Computed values

| Crystal | Symmetry | Case | Method | Remark | Result |
|---|---|---|---|---|---|
| Si-I | - | complex formed by tin on a lattice site and germanium on a lattice site, charge 0, atom: Sn with 3 Si at 2.53 Å and 1 Ge at 2.57 Å, part of the defect | HSE06 ΔSCF on r²SCAN geometries | such values missed their lab check, which had only other elements; one k-point can split like atoms by about 0.3 eV | Sn 3d core-level binding energy shift relative to substitutional Sn on the Si site in charge state 0 0.00 eV |
| pristine (111) facet of Ir | - | ordered monolayer of the carboxylic acid C19H38O2 (R-COOH → RCOO* + ½ H2, R = octadecyl), 4.49 molecules per nm², 2 per cell | r²SCAN+rVV10 on rev-vdW-DF2 geometries | this kind of calculation missed its lab check; such changes were mostly too negative | Φ_coated − Φ_uncoated -2.01 eV |
| surface reaction SiI₂N(C(CH₃)(NCH₃))(CH₃)(ads) → SiIN(C(CH₃)(NCH₃))(CH₃)(ads) + I(ads) on δ-Ni₂Si(100) (Ni termination, b < a < c setting) | - | - | harmonic transition-state theory on optB88-vdW//rev-vdW-DF2 | the same calculation in rev-vdW-DF2 missed its lab check on barriers; an adsorbate has partly split | log10 kb (s⁻¹ per site, unit coverages) at 300 °C 3.0 |
| amorphous In-Ga-Zn oxide (In:Ga:Zn = 4:2:3) | - | O atom (bonded to 4 In; 2.61 Å from the defect) at interstitial H (charge -1; as H on metal; nearest metals Zn at 1.8 Å, In at 1.9 Å, Zn at 3.0 Å, Zn at 3.1 Å and In at 3.2 Å) | HSE06 on r²SCAN geometries | such values missed their lab check; a learned potential made the glass; usually not the lowest form at this charge | C_Q (e²qQ/h) of ¹⁷O 3.21 MHz |
| α-cristobalite SiO₂(101) surface with 4.9 single silanol groups per nm² | - | N atom (in C12H31MoN4; bonded to 2 C and Mo; N-C 1.45 to 1.46 Å, N-Mo 1.96 Å) of the adsorbed product of the step O-H* + Mo(NtBu)2(NMe2)2 → O-Mo(NtBu)(NHtBu)(NMe2)2*, coverage 0.61 per nm² | PBEsol ΔSCF on r²SCAN+rVV10 geometries | not checked against measurements; the product may have lower forms | core-level N 1s binding-energy shift (relative to N bonded to 2 C and Mo in gaseous Mo(NtBu)2(NMe2)2) 0.63 eV |
| zinc-blende AsIn | F-43m | titanium interstitial | DD-RSH-CAM | this charge state isn't settled | nearest-neighbour distance dNN of Ti (neighbour: As), charge +3 2.56 Å; nearest-neighbour distance dNN of Ti (neighbour: As), charge +2 2.60 Å |
| clean TiN(100) surface | - | reaction RuO4 → RuO3* + O* at a full inhibitor layer of butanethiol (bound by BuSH → C4H9S* + ½ H2; 5.6 per nm²), 1.78 nm² cell | r²SCAN+rVV10 | not checked against measurements; a surface atom is drawn up, over an unknown barrier; from a constrained structure, not a true saddle; other bonds change too; the inhibitors move aside, over an unknown barrier; the reference layer relaxed to a lower form; the top may be a constrained point on the way into the layer | energy of the transition state with respect to the separated reactants 0.72 eV; ΔETS, inhibited minus uninhibited surface, each at its best site 7.71 eV |
| the reaction SiCl(CH3)3* → Si(CH3)3* + Cl* on Ru(0001) | - | - | RPBE//rev-vdW-DF2 | the reactant is unbound in this method, so this means little | barrier height from the adsorbed reactant to the transition state 0.87 eV |
| O-transfer step from adsorbed HCO to the Rh(211) surface, HCO* → CH* + O* | - | - | rev-vdW-DF2 | - | C–O distance in the transition state, breaking bond 1.87 Å; magnitude of the imaginary frequency at the transition state in the rigid-slab approximation 535 cm⁻¹; q_ads(TS), net Bader charge -0.81 e; ZPE correction to Ea,fwd -0.02 eV |
| C54-Si₂Ti | - | diffusion of the In_Ti-V_Ti complex, path: the lowest for long-range travel along one line | r²SCAN | a rival form or path lies close; not checked against measurements | ΔVm (> 0 if the migration barrier rises under compression) 9.6 Å^3; strain derivative of the migration barrier for biaxial strain in the (001) plane (tensile positive) -157 meV/%; strain derivative of the migration barrier for uniaxial stress along [100] (tensile strain positive) -66 meV/% |
| O₃ on the Ge(100)-(2×1):H surface, one H on every dimer atom | - | coverage 0.78 per nm², reacted: O3H (with H from the surface, on Ge) | HSE06-D3//r²SCAN+rVV10 | not checked against measurements; other products may be lower | energy of reactive adsorption from the gas phase, negative for exothermic adsorption -2.92 eV |
| gas-phase dissociation AlCl3(PMe3) → AlCl3 + PMe3 | - | - | ωB97M-V//ωB97X-D3(BJ) | not checked against measurements | bond dissociation energy at 0 K 1.53 eV |
| baddeleyite-type HfO₂ | - | aluminum-on-hafnium substitution, charge +1 | GGA-PBEsol | - | distance between Al and its 7th closest O neighbour 2.74 Å |
| gas-phase reaction Mo2O4F4 → 2 MoO2F2 | - | - | CCSD(T)//PBE0-D3(BJ) | not checked against measurements | heat of dissociation at 298 K 25.6 kJ mol⁻¹ |
| silicon dangling bond with three oxygen neighbors close to the interface of nitrided SiO₂ with Si(001) | - | 5.9 Å into the amorphous SiO2 from interface 1 | HSE | one site in one model | net spin magnetic moment in charge state 0 1 Bohr magnetons; nearest-neighbor distance of the Si atom, to O, charge state 0 1.635 Å; IAO charge on the silicon atom (q = 0) 1.37 e; maximum on-site spin moment from Hirshfeld partitioning, on Si, charge state 0 0.62 Bohr magnetons |
| amorphous In-Ga-Zn oxide (In:Ga:Zn = 10:1:1) | - | O atom (bonded to 3 In and 1 Zn; 3.37 Å from the defect) at an O vacancy (charge +2; the missing O was bonded to 3 In and 1 Zn; nearest metals In at 2.5 Å, In at 2.5 Å, In at 2.6 Å, Zn at 2.7 Å and In at 3.3 Å) | HSE06 on r²SCAN geometries | such values missed their lab check; a learned potential made the glass | C_Q (e²qQ/h) of ¹⁷O -1.93 MHz |
| am-InGaZnO₄ | - | O atom (bonded to 2 Ga and 1 Zn at 1.83 to 1.94 Å), defect-free, quenched sample 4 | HSE06 on r²SCAN geometries | such values missed their lab check; a learned potential made the glass | C_Q (e²qQ/h) of ¹⁷O 6.27 MHz |
| the gas-phase dissociative ionization e⁻ + RuBr(CO)2 → Ru(CO)2⁺ + Br + 2 e⁻ | - | - | r²SCAN-D4//ωB97X-D3(BJ) | not checked against measurements | thermochemical threshold at 0 K 11.19 eV |
| monoclinic ordered Hf₀.₅Zr₀.₅O₂ | Pc | hydrogen interstitial, polar orthorhombic phase, Hf and Zr in alternate (001) planes, charge 0, spin 1/2, about C1 symmetry, nucleus: Zr with 7 O at 2.10 to 2.29 Å and 1 H at 2.56 Å, with the most spin | r²SCAN on HSE06 geometries | this charge is never the stable one | net unpaired spin inside the atomic Voronoi polyhedron 0.319 electrons |
| CH₂C(O)CC(C)O_ads on molybdenum (110) | - | - | rev-vdW-DF2 | this method missed its lab check | formation energy referenced to gas-phase CH₄, H₂O and H₂ 4.46 eV |
| WF6 adsorbed on GaN(0001), with OH on three in four of the top Ga atoms and H2O on the rest | - | coverage 0.95 per nm², intact | RPBE-D3//r²SCAN+rVV10 | not checked against measurements; the slab has an unscreened polarization field; the surface is metastable, as it has a lower form; a bond of the surface opens | binding energy to the surface (negative if bound) -0.88 eV |
| the gas-phase dissociative ionization e⁻ + Rh(Me-amd) → Rh + Me-amd⁺ (rearranged) + 2 e⁻ | - | Me-amd: N,N'-dimethylacetamidinato | ωB97M-V//ωB97X-D3(BJ) | not checked against measurements; a ground state's spin is unsure; an atom's spin-orbit lowering may be too small | thermochemical threshold at 0 K 11.19 eV |
| AlMe2(OiPr) adsorbed on Si0.5Ge0.5(100), with OH on each dimer's Si and H on its Ge, on alternate sides of the row | - | coverage 0.82 per nm², reacted: AlC5H14O2 (with OH from the surface, on Si) | RPBE-D3//r²SCAN+rVV10 | not checked against measurements; one random arrangement of the alloy; counts from the monomer, though the vapour can be largely dimers; other products may be lower | energy of reactive adsorption from the gas phase, negative for exothermic adsorption -1.22 eV |
| B2 AlRu | - | iridium-on-aluminum substitution | r²SCAN | not checked against measurements | relaxation volume 2.9 Å^3; solute local moment 1.0 Bohr magnetons; defect-induced change in total magnetic moment 3.3 Bohr magnetons; dE_f/dε for biaxial strain in the (001) plane, tension positive -43 meV/%; dE_f/dε (uniaxial stress ∥ [100], tensile ε > 0) -15 meV/% |